Calculated properties

We ran r2SCAN+rVV10 on Pm-3m MgPd(100) on P4mm BaTiO3(100) and found that its closest atomic contact across the interface is 2.00 Å and its interface dipole is -1.18 eV.